Calculated properties

Crystal & Space group & Functional & Result \\
\hline
MoCrSi4 & P4/mmm & r2SCAN meta-GGA & imaginary part of the interband dielectric function at 0.5 eV 2.9; imaginary part of the interband dielectric function at 0.75 eV 5.0; imaginary part of the interband dielectric function at 1 eV 7.6; imaginary part of the interband dielectric function at 1.25 eV 7.3; imaginary part of the interband dielectric function at 1.5 eV 8.1; imaginary part of the interband dielectric function at 2 eV 8.9 \\
La3Ni7Ga2 & R-3m & r2SCAN meta-GGA & average volume per atom 16.0 Å3/atom \\
cubic GdAlO3 & - & r²SCAN + SOC & orbital contribution to the Gd magnetic moment with spins oriented along the a axis 0.013 μB \\
Y6PdZn5 & Immm & r2SCAN meta-GGA & plasma frequency ω_p 3.21 eV; Fermi-surface rms average of v_F 3.51 ×10⁵ m/s; product of electrical resistivity ρ and carrier mean free path λ 17.9 ×10⁻¹⁶ Ω m²; minimum plasma energy ħω_p 3.00 eV; ħω_p (max) 3.54 eV; resistivity–mean free path product along the best axis 15.3 ×10⁻¹⁶ Ω m² \\
La2Pt4InSb3 & P-4m2 & r2SCAN meta-GGA & average volume per atom 22.7 Å3/atom \\
BaAl2O4 & P6322 & r2SCAN meta-GGA & electron eff. mass (ab plane) 0.46 m_0; conduction-band effective mass along c 0.51 m_0 \\
ZrNi2Pd & P4/mmm & r2SCAN meta-GGA & average volume per atom 13.9 Å3/atom \\
NaMg4Pd5 & P4/mmm & r2SCAN meta-GGA & Pd 4d PDOS per atom integrated over occupied states 9.7; centre of gravity of the occupied Pd 4d states with respect to the Fermi energy -3.02 eV \\